Simulation summary

We ran DFT (PBE) on a two-dimensional (2D) nanosheet of VReSe<sub>2</sub>S<sub>2</sub> (in-plane uniaxial ε = -1%, ⊥ shortest lattice translation) and found that its calculated energy band gap is 1.11 eV.

We ran DFT (PBE) on TaNbVN<sub>3</sub> (P3m1) (biaxial ε<sub>∥</sub> = +3.6%, (0001) plane) and found that its calculated energy band gap is 0.00 eV.

We ran DFT (r2SCAN) on rutile GeO2 (P42/mnm) and found that its calculated energy band gap is 2.40 eV. As measured, it has an optical gap of 5.35 eV (rutile, direct-allowed transition).

We ran hybrid DFT (HSE06) on wurtzite BeO (P63mc) and found that its calculated energy band gap is 9.51 eV. Experiment gives BeO (P63mc) a band gap of 10.59 eV (ground-state structure, not zinc-blende; at Γ).

When FePt (Pm-3m) is calculated with DFT (r2SCAN) (remark: not the ground state), the calculated energy band gap is 0.00 eV. Experimentally, FePt (P4/mmm) has a band gap of 0 eV (metallic, no gap).

When AlAs is calculated with DFT (PBE), the calculated energy band gap is 1.50 eV. When AlAs (F-43m) is measured, the band gap is 2.15 eV (zincblende, 300 K, indirect, excitonic gap, photoluminescence).

When ordered GaSe<sub>0.5</sub>S<sub>0.5</sub> (P6<sub>3</sub>mc) is calculated with PBE+D3(BJ), the calculated energy band gap is 1.20 eV.

We ran revPBE+D3 on GaAlNP (Pmc2<sub>1</sub>) (biaxial ε<sub>∥</sub> = +1.5%, (001) plane) and found that its calculated energy band gap is 0.27 eV.